Calculated properties

orthorhombic SrGe$_{4}$Se$_{2}$S$_{3}$ (Immm, #71)
functional: PET-OMAD-S (machine-learned potential)
formation energy: -0.57 eV/atom

tetragonal V-Rh compound V$_{8}$Rh (I4/mmm, #139), +1.2% [001] uniaxial strain
functional: DFT (r2SCAN)
density of states within about 0.2 eV of the Fermi level: 1.096 states/eV per atom
energy relative to the unstrained cell: 0.876 meV/atom
uniaxial stress, positive in tension: 2.469 GPa

trigonal tantalum niobium tungsten carbide Ta$_{2}$NbW$_{3}$C$_{3}$ (P3m1, #156)
functional: DFT (r2SCAN)
volume: 13.1 Å³/atom

rhombohedral La-Mg-Ga compound La$_{4}$Mg$_{3}$Ga (R$\bar{3}$m, #166), at p = 1 GPa
functional: DFT (PBEsol)
lowest optical phonon at the zone centre (negative if imaginary): 67.25 cm⁻¹

orthorhombic barium sulfide BaS$_{3}$ (Aea2, #41)
functional: hybrid DFT (HSE06)
remark: without LO-TO splitting
highest zone-center phonon: 506 cm-1

hexagonal yttrium zinc carbide Y$_{2}$ZnC (P6$_{3}$/mmc, #194)
functional: DFT (r2SCAN)
density of states within about 0.2 eV of the Fermi level: 0.930 states/eV per atom

hexagonal titanium arsenide TiAs (P6$_{3}$/mmc, #194), ε = +4.5% along [11$\bar{2}$0], all other strain components zero
functional: DFT (r2SCAN)
electron-phonon coupling constant λ: 0.223
electrons' mean free path at 300 K: 5.343 nm

rhombohedral BaTiO$_{3}$
functional: hybrid DFT (HSE06)
computed smallest direct gap: 4.553 eV
experimental value: BaTiO3 (tetragonal, P4mm): smallest direct gap 3.13 eV (single crystal, 298 K, from k^2 extrapolation, optical absorption edge)

orthorhombic copper tin oxide Cu$_{2}$SnO$_{3}$ (Imm2, #44)
functional: PET-MAD-S 1.6 (machine-learned potential)
remark: without LO-TO splitting
highest zone-center phonon: 616 cm-1

trigonal indium gallium aluminum antimonide InGa$_{4}$AlSb$_{6}$ (P3m1, #156)
functional: r2SCAN+D3(BJ)+SOC
volume: 29.5 Å³/atom

Al2AsSb (C222)
functional: DFT (r2SCAN)
lowest optical phonon at the zone centre (negative if imaginary): 77.25 cm⁻¹
mean lattice thermal conductivity at 300 K: 39.05 W/(m K)
mean lattice thermal conductivity at 300 K with a single isotope of each element: 39.94 W/(m K)

hexagonal Ta-Cu compound TaCu$_{2}$ (P6/mmm, #191)
functional: MACE-MPA-0 (machine-learned potential)
volume: 13.9 Å³/atom